Computed values

Dichlorobis(cyclopentadienyl)hafnium adsorbed on a full inhibitor layer of butanethiol (bound by BuSH → C4H9S* + ½ H2; 6.1 per nm²) on clean W(110) (lateral cell area: 1.48 nm²) was studied in r2SCAN+rVV10 (remark: not checked against measurements), where its molecular adsorption energy (negative if bound) equals -0.38 eV. HfCl4 adsorbed on a full inhibitor layer of CF3C2H4SH (bound by CF3C2H4SH → C3H4SF3* + ½ H2; 6.1 per nm²), less one molecule per cell, on bare Cu(111) (1.48 nm² cell) was studied in rev-vdW-DF2//r2SCAN+rVV10 (remark: not checked against measurements; the reference layer relaxed to a lower form), where its molecular adsorption energy (negative if bound) equals -0.35 eV. Tricarbonyl(trimethylenemethane)ruthenium adsorbed on a full inhibitor layer of (3-aminopropyl)triethoxysilane (bound by APTES → SiC9H22NO3* + ½ H2; 1.3 per nm²), less one molecule per cell, on clean Ru(0001) (lateral cell area: 1.57 nm²) was studied in optB88-vdW//r2SCAN+rVV10 (remark: not checked against measurements), where its molecular adsorption energy (negative if bound) equals -0.89 eV. Within r2SCAN+rVV10, GaCl3 adsorbed on a full inhibitor layer of (dimethylamino)trimethylsilane (bound by SiMe3(NMe2) + H* → SiC3H9* + C2H7N; 2.5 per nm²) on amorphous HfO2 with 6.7 OH per nm² (1.19 nm² cell) (remark: not checked against measurements; one patch of a glass that a learned potential made) is found to have a molecular adsorption energy (negative if bound) of -1.94 eV. Within optB88-vdW//r2SCAN+rVV10, Mo(CO)6 adsorbed on a full inhibitor layer of pyrrole (bound by pyrrole → C4H4N* + ½ H2; 3.9 per nm²), less one molecule per cell, on clean TiN(100) (lateral cell area: 1.78 nm²) (remark: not checked against measurements; the inhibitors move aside, over an unknown barrier) is found to have a molecular adsorption energy (negative if bound) of -1.21 eV. H2 adsorbed on a full inhibitor layer of trimethoxy(propyl)silane (bound by Si(nPr)(OMe)3 → SiC6H15O3* + ½ H2; 1.8 per nm²) on clean Pt(111) (lateral cell area: 1.67 nm²) was studied in r2SCAN+rVV10 (remark: this method missed its lab check on layers' densities and losses), where its molecular adsorption energy (negative if bound) equals -0.09 eV. Within ωB97M-V//r2SCAN+rVV10, bis(hexafluoroacetylacetonato)copper adsorbed on a full inhibitor layer of (dimethylamino)trimethylsilane (bound by SiMe3(NMe2) + H* → SiC3H9* + C2H7N; 0.7 per nm²) on methyl-functionalized amorphous SiO₂ (model of SiOCH) with 2.8 Si-CH₃/nm² and 1.4 OH/nm² (lateral cell area: 1.45 nm²) (remark: not checked against measurements; crowded by its periodic images; one patch of a glass that a learned potential made; the slab may have a lower form) is found to have a molecular adsorption energy (negative if bound) of -1.08 eV. MoCl5 adsorbed on O-precovered Mo(110) (θ = 0.5 ML, threefold hollows, 2×1 structure) (lateral cell area: 1.12 nm²) was studied in rev-vdW-DF2//r2SCAN+rVV10 (remark: not checked against measurements; includes a rearrangement of the surface; the adsorbed molecule has a nearly broken bond), where its molecular adsorption energy (negative if bound) equals -2.67 eV.